{"compound": "the reaction CHCO* → CHC* + O* on Ir(100)", "method": "rev-vdW-DF2", "remark": "not checked against measurements", "reaction energy with each species adsorbed separately [eV]": -0.01}
{"compound": "reaction Mo(CH3C(O)CC(CH3)O)(acac)* → Mo(acac)* + CH3C(O)CC(CH3)O* on Mo(110) precovered with 11.4 O per nm²", "system": "1.75 nm² cell, acac: acetylacetonate", "method": "RPBE//rev-vdW-DF2", "remark": "this method puts whole depositions too far uphill; the layer rearranges into a higher form than its reference, and a lower one may exist; an adsorbed state may be short-lived; the layer has a lower arrangement that the search missed", "reaction energy with each species adsorbed separately [eV]": -2.18}
{"compound": "the reaction RhCl(CO)* → RhCl* + CO* on Rh(100)", "method": "RPBE//rev-vdW-DF2", "remark": "this method puts whole depositions too far uphill", "reaction energy with each species adsorbed separately [eV]": -0.09}
{"compound": "the reaction MoO(OH)Br2* → MoOBr2* + OH* on Mo/Si-terminated tetragonal MoSi2(110)", "method": "RPBE//rev-vdW-DF2", "remark": "this method puts whole depositions too far uphill", "reaction energy with each species adsorbed separately [eV]": 0.17}